Computed values

At the DFT (PBEsol) level, the titanium vanadium oxide Ti2VO4 [Fdd2] shows a volume of 9.8 Å3/atom.